Computed values

r²SCAN with HSE06 band edges gives magnesium at the gallium position in tetragonal AgHg2GaS4 (space group I-42m) a trap level Et − Ev (0/-) of 0.21 eV and a trap depth Ec − Et (0/-) of 0.98 eV.
r²SCAN with HSE06 band edges predicts that nitrogen at the oxygen position in monoclinic MgTeO4 (space group P2/c) (4g (0.28, 0.4, 0.07)) (remark: further charges may be stable) has a trap level Et − Ev (0/-) of 2.40 eV and a trap depth Ec − Et (0/-) of 1.22 eV.